formula; case; method; remark; result
a-InGaZnO4 (low density, 5.24 g/cc); "O atom (bonded to 2 Ga and 1 Zn; 2.50 Å from the defect) at interstitial H (charge -1; as H on metal; nearest metals Ga at 1.6 Å, Zn at 1.8 Å, Ga at 3.0 Å, Zn at 3.2 Å and Ga at 3.3 Å)"; LAK on r²SCAN geometries; "such values missed their lab check; a learned potential made the glass; usually not the lowest form at this charge"; quadrupole coupling C_Q of ¹⁷O 4.43 MHz
a-InGaZnO (In:Ga:Zn = 1:3:6); O atom (bonded to 2 Ga and 2 Zn at 1.89 to 2.15 Å), pristine, quenched model 1; r²SCAN with semicore states; "such values missed their lab check; a learned potential made the glass"; quadrupole coupling C_Q of ¹⁷O -2.05 MHz
amorphous InGaO_x (In/Ga = 3/1); "O atom (bonded to 2 In and 1 Ga; to 3 In and 1 Ga without the defect; 3.62 Å from the defect) at interstitial H (charge -1; as H on metal; nearest metals In at 1.8 Å, In at 2.1 Å, In at 3.1 Å, In at 3.5 Å and In at 3.7 Å)"; HSE06 on r²SCAN geometries; "such values missed their lab check; a learned potential made the glass; usually not the lowest form at this charge"; quadrupole coupling C_Q of ¹⁷O 4.69 MHz
amorphous InGaO_x (In/Ga = 1/2); "O atom (bonded to 3 Ga; 2.92 Å from the defect) (the higher in coupling of 2 such) at an O vacancy holding two H (charge +2; as one H on metal and a hydroxyl; the missing O was bonded to 1 In and 2 Ga; nearest metals Ga at 1.8 Å, In at 2.1 Å, Ga at 2.2 Å, In at 3.3 Å and Ga at 3.6 Å)"; LAK on r²SCAN geometries; "such values missed their lab check; a learned potential made the glass; the structure isn't a minimum in HSE06"; quadrupole coupling C_Q of ¹⁷O 6.13 MHz
a-InGaZnO (In:Ga:Zn = 4:1:1); O atom (bonded to 3 In and 1 Ga at 1.85 to 2.35 Å), pristine, quenched model 3; LAK on r²SCAN geometries; "such values missed their lab check; a learned potential made the glass"; quadrupole coupling C_Q of ¹⁷O 3.29 MHz
a-InGaZnO (In:Ga:Zn = 2:1:2); O atom (bonded to 1 Ga and 2 Zn at 1.81 to 1.93 Å), pristine, quenched model 2; LAK on r²SCAN geometries; "such values missed their lab check; a learned potential made the glass"; quadrupole coupling C_Q of ¹⁷O 4.27 MHz
amorphous InGaO_x (In/Ga = 1/1); "O atom (bonded to 2 In and 1 Ga; 2.86 Å from the defect) at an O vacancy holding one H (charge -1; as H on metal; the missing O was bonded to 3 In; nearest metals In at 1.6 Å, In at 2.1 Å, Ga at 3.1 Å, In at 3.5 Å and In at 3.6 Å)"; r²SCAN; "such values missed their lab check; a learned potential made the glass; it may ionize in a larger cell; metals trap two of the electrons, and in HSE06 such forms are almost never as stable as charge +1"; "quadrupole coupling C_Q of ¹⁷O 5.04 MHz; field-gradient asymmetry η 0.57"
amorphous In-Zn oxide (In:Zn = 1:3); "O atom (bonded to 1 In and 3 Zn; 3.57 Å from the defect) at interstitial H (charge -1; as a hydroxyl; nearest metals Zn at 2.3 Å, Zn at 2.4 Å, Zn at 2.5 Å, Zn at 2.7 Å and Zn at 2.9 Å)"; r²SCAN; "such values missed their lab check; a learned potential made the glass; it may ionize in a larger cell; metals trap two of the electrons, and in HSE06 such forms are almost never as stable as charge +1; includes a lasting rearrangement of the glass"; "quadrupole coupling C_Q of ¹⁷O -2.82 MHz; field-gradient asymmetry η 0.66"
amorphous GaZnO_x (Ga/Zn = 1/2); "O atom (bonded to 1 Ga and 3 Zn; to 1 Ga and 2 Zn without the defect; 2.78 Å from the defect) at an O vacancy holding two H (charge 0; as two H on metals; the missing O was bonded to 2 Ga and 1 Zn; nearest metals Ga at 1.8 Å, Zn at 2.0 Å, Zn at 2.5 Å, Zn at 2.6 Å and Zn at 3.5 Å)"; LAK on r²SCAN geometries; "such values missed their lab check; a learned potential made the glass; includes a lasting rearrangement of the glass"; quadrupole coupling C_Q of ¹⁷O 2.59 MHz
a-InGaZnO (In:Ga:Zn = 10:1:1); O atom (bonded to 4 In at 2.16 to 2.23 Å) (the lower in coupling of 2 such), pristine, quenched model 2; HSE06 on r²SCAN geometries; "such values missed their lab check; a learned potential made the glass; the sign means little, as η is near 1"; quadrupole coupling C_Q of ¹⁷O 1.07 MHz
a-InGaZnO (In:Ga:Zn = 1:3:2); O atom (bonded to 2 Ga and 1 Zn at 1.86 to 1.93 Å), pristine, quenched model 5; r²SCAN; "such values missed their lab check; a learned potential made the glass"; "quadrupole coupling C_Q of ¹⁷O 4.87 MHz; field-gradient asymmetry η 0.53"
a-InGaZnO (In:Ga:Zn = 3:1:1); "O atom (bonded to 3 In and 1 Ga; 2.87 Å from the defect) at an O vacancy (charge +2; the missing O was bonded to 4 In; nearest metals In at 2.4 Å, Ga at 2.4 Å, In at 2.6 Å, In at 2.7 Å and In at 2.7 Å)"; HSE06 on r²SCAN geometries; "such values missed their lab check; a learned potential made the glass; the structure isn't a minimum in HSE06"; quadrupole coupling C_Q of ¹⁷O -2.06 MHz
amorphous InZnO_x (In/Zn = 1/1); O atom (bonded to 2 In and 2 Zn at 1.97 to 2.09 Å), pristine, quenched model 2; r²SCAN; "such values missed their lab check; a learned potential made the glass"; "quadrupole coupling C_Q of ¹⁷O -1.23 MHz; field-gradient asymmetry η 0.45"
a-InGaZnO (In:Ga:Zn = 4:2:3); "O atom (bonded to 2 In, 1 Ga and 1 Zn; 3.30 Å from the defect) at an O vacancy holding two H (charge +2; as one H on metal and a hydroxyl; the missing O was bonded to 4 In; nearest metals In at 2.1 Å, In at 2.3 Å, In at 2.6 Å, In at 2.6 Å and In at 3.3 Å)"; LAK on r²SCAN geometries; "such values missed their lab check; a learned potential made the glass"; quadrupole coupling C_Q of ¹⁷O -3.36 MHz
a-InGaZnO (In:Ga:Zn = 1:2:1); "O atom (bonded to 4 In; 3.60 Å from the defect) at interstitial H (charge +1; as a hydroxyl; nearest metals Ga at 2.4 Å, Zn at 2.7 Å, In at 2.7 Å, Ga at 2.8 Å and In at 3.0 Å)"; r²SCAN; "such values missed their lab check; a learned potential made the glass"; "quadrupole coupling C_Q of ¹⁷O 2.16 MHz; field-gradient asymmetry η 0.62"
amorphous In-Zn oxide (In:Zn = 2:1); "O atom (bonded to 3 In and 1 Zn; 3.73 Å from the defect) at an O vacancy holding one H (charge +1; as H on metal; the missing O was bonded to 3 In and 1 Zn; nearest metals Zn at 2.2 Å, In at 2.2 Å, In at 2.3 Å, In at 2.3 Å and Zn at 3.4 Å)"; LAK on r²SCAN geometries; "such values missed their lab check; a learned potential made the glass; the sign means little, as η is near 1"; quadrupole coupling C_Q of ¹⁷O -1.03 MHz